Computed values

## HfO2 in Pca21, orthorhombic, (Zr_Hf + Sc_Hf) complex, charge 0, spin 1/2, about C1 symmetry, nucleus: O with 1 Sc at 2.16 Å and 2 Hf at 2.24 to 2.25 Å, with the most spin
HSE06 hybrid DFT results
remark: the electron may be partly the host's own
isotropic part of the ¹⁷O hyperfine tensor: -47.4 MHz
electron–nuclear dipolar coupling constant T for ¹⁷O (A∥ = A_iso + 2T): -123 MHz
eQV_zz/h at the ¹⁷O nucleus: -14.0 MHz
EFG asymmetry parameter η: 0.06
spin density integrated over the atom's Voronoi cell: 0.823 electrons
site-projected net spin of s character (PAW sphere): 0.012 electrons

## alpha-Al2O3 in R-3c, Ga on Al's site next to a vacancy of Al, charge -1, spin 1, about C1 symmetry, nucleus: O with 3 Al at 1.87 to 1.99 Å, 7.0 Å from the atom with the most spin
r2SCAN on HSE06 geometries results
remark: in a test radical the isotropic part was over 25% off the all-electron value
isotropic part of the ¹⁷O hyperfine tensor: -46.0 MHz
electron–nuclear dipolar coupling constant T for ¹⁷O (A∥ = A_iso + 2T): -55.1 MHz

## monoclinic ZrO2 in P21/c, monoclinic, (F_i + F_O) complex, charge -1, spin 1/2, on the O site with 3 Zr at a mean 2.09 Å, about C1 symmetry, nucleus: O with 4 Zr at 2.13 to 2.30 Å, 2.3 Å from the atom with the most spin
r2SCAN on HSE06 geometries results
remark: in a test radical the isotropic part was over 25% off the all-electron value
isotropic part of the ¹⁷O hyperfine tensor: -4.33 MHz
electron–nuclear dipolar coupling constant T for ¹⁷O (A∥ = A_iso + 2T): -3.14 MHz